Calculations on Pb2Ti3O8 in C2/m (temperature: 300, carriers: electrons, doping: 19) with r2SCAN meta-GGA yield a ratio of the maximum n-type power factor along the best axis to the worst-axis power factor at the same carrier concentration (AMSET, 300 K) of 4.4, a peak dimensionless figure of merit for electron carriers at 300 K with an assumed phonon thermal conductivity κph of 0.13, a deformation potential constant E1 for electrons of 0.9 eV and an electronic relative permittivity εel provided to AMSET of 5.7.
Calculations on moissanite-6H (silicon carbide) (temperature: 300, carriers: electrons, doping: 19) with r2SCAN meta-GGA yield a ratio of the maximum n-type power factor along the best axis to the worst-axis power factor at the same carrier concentration (AMSET, 300 K) of 4.6, a peak dimensionless figure of merit for electron carriers at 300 K with an assumed phonon thermal conductivity κph of 1.06, a deformation potential constant E1 for electrons of 3.6 eV, an electronic relative permittivity εel provided to AMSET of 6.6, a static dielectric constant used in AMSET of 9.9 and an effective polar phonon energy of 121 meV.